Computed values

ZrS3 (zirconium trisulfide) (P21/m), -2.4% biaxial strain parallel to (001) by PET-OMat-S+D3(BJ) (machine-learned potential) -> volume 19.5 Å³/atom
Hf2TiSe4Te2 (C2/m) by rev-vdW-DF2 -> volume 26.2 Å³/atom
Rb2CaMgAs2 (P-4m2), on the lattice of Rb2CaMgSb2 by DFT (r2SCAN) (remark: doubtful) -> static dielectric constant 16.6
La2Ir2Ni (Immm) by PET-OMat-S (machine-learned potential) -> bulk modulus 108 GPa
AgAl2O3Cl (Cm) by optB88-vdW (remark: doubtful) -> hole mass (harmonic mean over directions) 1.087 m_e
NiNb2O6 (C2/m) by hybrid DFT (HSE06) -> net magnetic moment 0.22 μB/atom
CdCo3Al2 (P4/mmm) by DFT (PBEsol) -> phonon-limited resistivity at 300 K 8.6 μΩ cm
BaTeI (Immm) by sX-LDA -> calculated band gap 1.26 eV
ZrMo5 (P4/mmm) by DFT (PBEsol) -> lowest optical phonon at the zone centre (negative if imaginary) 94.78 cm⁻¹
RbInSbH (P3m1) by DFT (PBEsol) -> volume 28.9 Å³/atom
CuGaGe2O6 (R3), with the lattice vectors of CuGaSn2O6 by DFT (PBEsol) (remark: without LO-TO splitting) -> highest zone-center phonon frequency 551 cm-1
NiAs-type titanium monoselenide, +2% biaxial strain parallel to (11-20) by vdW-DF3-opt1 -> density of states within about 0.2 eV of the Fermi level 0.553 states/eV per atom, energy relative to the unstrained cell 9.359 meV/atom, mean in-plane stress, positive in tension 4.630 GPa
Al2S2ClBr (Cm) by r²SCAN+D3(BJ) -> lowest optical phonon at the zone centre (negative if imaginary) 55.46 cm⁻¹
Rb2MnI4 (I4/mmm), -0.75% biaxial strain parallel to (001) by DFT (PBEsol) -> highest zone-centre vibration of the computed cell 155.7 cm⁻¹, largest spin moment on one atom 4.334 μB, energy relative to the unstrained cell 0.411 meV/atom, mean in-plane stress, positive in tension -0.219 GPa
KNbO3 (Amm2), +1.6% biaxial strain in the (010) plane by DFT (r2SCAN) -> lowest optical phonon at the zone centre (negative if imaginary) -179.8 cm⁻¹, mean electronic relative permittivity 4.844, long-wavelength refractive index (mean over directions) 2.201; vs experiment: unstrained KNbO3 (Amm2): electronic permittivity 4.5 (single crystal, at 1060 nm, square of refractive index at 1.06 um), refractive index 2.3
MgTaCu2 (Fm-3m) by DFT-LDA -> volume 13.9 Å³/atom